## LaY2IrO7 [Cmcm]
r2SCAN+rVV10 results
electronic density of states near the Fermi level (within about 0.4 eV): 0.211 states/eV per atom
spin polarization near the Fermi level: -66.52 %
highest spin moment of any atom: 0.991 μB

## Ni3AuC [No. 221], Cu-for-Au substitution, 1 in every 8 substituted
GGA-PBEsol results
electronic density of states near the Fermi level (within about 0.4 eV): 0.858 states/eV per atom
highest spin moment of any atom: 0.000 μB

## Ti2MoWGe4Si4 [C222]
HSE results
electronic density of states near the Fermi level (within about 0.4 eV): 0.231 states/eV per atom
G_VRH: 117.6 GPa
E_Hill: 284.1 GPa
highest Gamma-point phonon wavenumber of the calculated cell: 412.1 cm-1
enthalpy of mixing ΔH_mix from the F222 end members TiWGe2Si2 and TiMoGe2Si2: -0.154 meV atom⁻¹
Poisson's ratio (Hill): 0.208

## Y3RhIn3Ge2 [No. 189]
HSE results
electronic density of states near the Fermi level (within about 0.4 eV): 0.263 states/eV per atom

## Ta2Ir5RuSi4 [No. 139]
HISS results
remark: doubtful: the average over energy may be far from the value at the Fermi level itself, and can even change the other way
electronic density of states near the Fermi level (within about 0.4 eV): 0.205 states/eV per atom

## ordered Ba2.5Sr0.5Mg2 [No. 123]
GGA-PBEsol results
electronic density of states near the Fermi level (within about 0.4 eV): 1.077 states/eV per atom

## Mo2P [No. 140]
optB88-vdW results
electronic density of states near the Fermi level (within about 0.4 eV): 0.741 states/eV per atom

## Au5Cu3 [No. 123], Ag-for-Cu substitution (site 1 of 2), 8.33% Ag-doped
r2SCAN+SOC results
electronic density of states near the Fermi level (within about 0.4 eV): 0.283 states/eV per atom